{"compound": "Ga6InN7", "space_group": "R3m", "system": "-0.5% uniaxial strain along [1-100]", "method": "PET-OMAD-S+D3(BJ) (machine-learned potential)", "volume [Å³ per atom]": 11.7}
{"compound": "CuZr2AsP", "space_group": "P3m1", "system": "at 7.5 GPa", "method": "r²SCAN+SOC", "volume [Å³ per atom]": 16.4}
{"compound": "CsSnSbBr6", "space_group": "P312", "method": "TM", "volume [Å³ per atom]": 42.3}
{"compound": "Al2Te3", "space_group": "Imm2", "method": "CHGNet 0.3.0 (machine-learned potential)", "volume [Å³ per atom]": 33.2}